[LDA+U] SbNbAs2F2 (space group P-6m2): density of states within about 0.2 eV of the Fermi energy = 0.307 states/eV per atom
[WC] L12 LuAl3 (space group Pm-3m), +2% biaxial strain parallel to (001): density of states within about 0.2 eV of the Fermi energy = 0.352 states/eV per atom